formula & case & method & remark & adsorption energy (negative if bound) [eV] \\
\hline
AlHMe2 adsorbed on bare monoclinic HfO2(-111) & coverage 0.76 per nm², intact & HSE06-D3//r²SCAN+rVV10 & not checked against measurements; counts from the monomer, though the vapour can be largely dimers & -2.91 \\